In2AuPd (space group Fm-3m, no. 225) by HSE → density of electronic states g(E) within roughly 0.2 eV on either side of the Fermi level 0.189 states/eV per atom, Fermi-surface average of v_F 14.81 10⁵ m/s
CoPtSi (space group F-43m, no. 216) by SCAN → density of electronic states g(E) within roughly 0.2 eV on either side of the Fermi level 0.391 states/eV per atom, Fermi-surface average of v_F 7.381 10⁵ m/s
ZrYF6 (space group Fm-3m, no. 225), uniaxial strain ∥ [110]: +0.5% by GGA-PBEsol → density of electronic states g(E) within roughly 0.2 eV on either side of the Fermi level 0.848 states/eV per atom, E(ε) − E(0) 0.001 meV per atom, uniaxial stress σ (positive in tension) 0.013 GPa
Nb2Zr2CB3 (space group Cmmm, no. 65) by HSEsol → density of electronic states g(E) within roughly 0.2 eV on either side of the Fermi level 0.217 states/eV per atom
InZn2CoMg2 (space group C2/m, no. 12) by r²SCAN → density of electronic states g(E) within roughly 0.2 eV on either side of the Fermi level 0.457 states/eV per atom
PbIn2 (space group C2/m, no. 12) by HSE → density of electronic states g(E) within roughly 0.2 eV on either side of the Fermi level 0.387 states/eV per atom
Cu2AgSbTe4 (space group I-42m, no. 121), ε_biax = -1.5% in the (110) plane by vdW-DF-cx → density of electronic states g(E) within roughly 0.2 eV on either side of the Fermi level 0.222 states/eV per atom
Y2SnS (space group R-3m) by HSE → density of electronic states g(E) within roughly 0.2 eV on either side of the Fermi level 0.613 states/eV per atom, Fermi-surface average of v_F 4.136 10⁵ m/s, C11 76.29 GPa, C12 53.92 GPa, C13 84.70 GPa, C33 101.2 GPa
SnAu7 (space group Fm-3m, no. 225) by HSE12 → density of electronic states g(E) within roughly 0.2 eV on either side of the Fermi level 0.252 states/eV per atom
MoWN (space group P4/nmm, no. 129), in the VMoN lattice by vdW-DF2 → density of electronic states g(E) within roughly 0.2 eV on either side of the Fermi level 0.528 states/eV per atom
CdY2Ag (space group P4/mmm), +2.4% biaxial strain in the (001) plane, other dimensions held by GGA-PBEsol → density of electronic states g(E) within roughly 0.2 eV on either side of the Fermi level 0.974 states/eV per atom, Fermi-surface average of v_F 2.915 10⁵ m/s, E(ε) − E(0) 12.47 meV per atom, mean in-plane stress (negative in compression) 3.329 GPa
Al4NbZr (space group F-43m, no. 216) by r²SCAN+rVV10 → density of electronic states g(E) within roughly 0.2 eV on either side of the Fermi level 0.358 states/eV per atom
Al2PtSr (space group R-3m, no. 166) by rVV10 → density of electronic states g(E) within roughly 0.2 eV on either side of the Fermi level 0.727 states/eV per atom, Fermi-surface average of v_F 4.136 10⁵ m/s
ZnHf4InC2 (space group P-6m2) by SCAN+rVV10 → density of electronic states g(E) within roughly 0.2 eV on either side of the Fermi level 0.500 states/eV per atom
CSi5 (space group P3m1) by LDA → density of electronic states g(E) within roughly 0.2 eV on either side of the Fermi level 0.133 states/eV per atom
ScPdCdZn (space group F-43m), on the lattice of ScPdAuZn by HSE → density of electronic states g(E) within roughly 0.2 eV on either side of the Fermi level 0.461 states/eV per atom, Fermi-surface average of v_F 6.690 10⁵ m/s
La3In2Ga (space group P-3m1), -1.5% uniaxial strain along [11-20] by mBEEF → density of electronic states g(E) within roughly 0.2 eV on either side of the Fermi level 0.577 states/eV per atom
PbTa5 (space group Cmmm, no. 65) by rVV10 → density of electronic states g(E) within roughly 0.2 eV on either side of the Fermi level 0.749 states/eV per atom
CuRh2Mo (space group I4/mmm, no. 139) by r²SCAN-L → density of electronic states g(E) within roughly 0.2 eV on either side of the Fermi level 0.587 states/eV per atom, Fermi-surface average of v_F 4.653 10⁵ m/s
silicon(II) sulfide (space group Cmc2_1, no. 36) by LDA → density of electronic states g(E) within roughly 0.2 eV on either side of the Fermi level 0.038 states/eV per atom
CuIrMoV (space group Pmmm, no. 47) by GGA-PBEsol → density of electronic states g(E) within roughly 0.2 eV on either side of the Fermi level 0.677 states/eV per atom, Fermi-surface average of v_F 4.211 10⁵ m/s, arithmetic mean of the Voigt and Reuss shear moduli 112.8 GPa, Young's modulus (Voigt–Reuss–Hill average) 296.2 GPa, direction-averaged Drude plasma frequency 5.725 eV, mean ρ_0 × λ over crystal directions 8.103 10⁻¹⁶ Ω m²
CaYSb (space group P4/nmm) by rMS-RPBEl → density of electronic states g(E) within roughly 0.2 eV on either side of the Fermi level 0.764 states/eV per atom
Pd3AuW2 (space group Pmm2, no. 25) by r²SCAN+SOC → density of electronic states g(E) within roughly 0.2 eV on either side of the Fermi level 0.511 states/eV per atom
PdTi5 (space group Cmmm, no. 65) by optB86b-vdW → density of electronic states g(E) within roughly 0.2 eV on either side of the Fermi level 1.370 states/eV per atom
WTa (space group Fd-3m) by HSE03 → density of electronic states g(E) within roughly 0.2 eV on either side of the Fermi level 0.677 states/eV per atom
Zr2Nb2CO3 (space group Cmmm) by vdW-DF3-opt2 → density of electronic states g(E) within roughly 0.2 eV on either side of the Fermi level 0.397 states/eV per atom
AgGeP (space group R3m, no. 160) by WC → density of electronic states g(E) within roughly 0.2 eV on either side of the Fermi level 0.327 states/eV per atom, Fermi-surface average of v_F 6.405 10⁵ m/s
ordered La2Cr2Se0.5S0.5 (space group C2/m, no. 12) by rev-vdW-DF2 (remark: not the ground state; doubtful) → density of electronic states g(E) within roughly 0.2 eV on either side of the Fermi level 0.874 states/eV per atom
Mo3V (space group Fm-3m, no. 225) by LAK → density of electronic states g(E) within roughly 0.2 eV on either side of the Fermi level 0.491 states/eV per atom, Fermi-surface average of v_F 6.616 10⁵ m/s
NiCuTe (space group F-43m), -3% biaxial strain in the (001) plane, other dimensions held by r²SCAN+SOC → density of electronic states g(E) within roughly 0.2 eV on either side of the Fermi level 0.467 states/eV per atom, Fermi-surface average of v_F 6.427 10⁵ m/s, E(ε) − E(0) 24.37 meV per atom, mean in-plane stress (negative in compression) -8.485 GPa
CuAgBaAs2 (space group I-4m2, no. 119), in the BaMgCuAs2 lattice by r²SCAN → density of electronic states g(E) within roughly 0.2 eV on either side of the Fermi level 0.529 states/eV per atom, direction-averaged Drude plasma frequency 4.229 eV, ω_p (basal plane) 4.527 eV, free-carrier plasma energy in the c direction 3.562 eV, mean ρ_0 × λ over crystal directions 15.30 10⁻¹⁶ Ω m², bulk resistivity × MFP, basal plane 13.45 10⁻¹⁶ Ω m²
Zn2Ir (space group Fm-3m, no. 225) by LDA → density of electronic states g(E) within roughly 0.2 eV on either side of the Fermi level 0.355 states/eV per atom, Fermi-surface average of v_F 6.779 10⁵ m/s